Calculated properties

Ca2ZnTe3 in Immm; RS-DDH; calculated lowest direct band-gap energy E_dir: 1.482 eV